Simulation summary

HSE06 run on LaIn3S6 [No. 11] finished: net magnetic moment = 0.0 μB/atom
Boltzmann equation in PET-MAD, on a structure that the potential relaxed and DFT didn't run on Cs2ZrO3 [No. 63], temperature: 300 finished: share of the lattice thermal conductivity that is tunnelling between modes at 300 K by the Boltzmann equation in a learned potential = 12.20 %, share of the heat-carrying phonons' scattering that is by four-phonon collisions at 300 K by the Boltzmann equation in a learned potential = 19.2 %, free path beyond which half of the heat is carried at 300 K by the Boltzmann equation in a learned potential = 3.6 nm, lattice thermal conductivity along a at 300 K by the Boltzmann equation in a learned potential = 0.77 W/(m K), lattice thermal conductivity along b at 300 K by the Boltzmann equation in a learned potential = 0.92 W/(m K), lattice thermal conductivity along c at 300 K by the Boltzmann equation in a learned potential = 3.22 W/(m K)
r²SCAN run on TiVO3 [R-3] finished: bulk modulus = 205 GPa
HSE06 run on YAl3C3 [No. 194] finished: volume = 12 Å³/atom
HSE06 run on NaLiSb2 [P21/c] finished: calculated band gap = 0.9 eV
r²SCAN run on NiZn2 [No. 71] finished: shear modulus = 47 GPa, Young's modulus = 127 GPa
r2SCAN+D4 run on Al4V2O11 [No. 150] finished: volume = 11 Å³/atom
r²SCAN run on CuFe4AlS8 [No. 216] finished: largest atomic moment = 3.59 μB, magnetisation = 0.00 T, size of the spin polarisation at Fermi level = 0.00 %, lead of parallel spins over the best other order = -116 meV per magnetic atom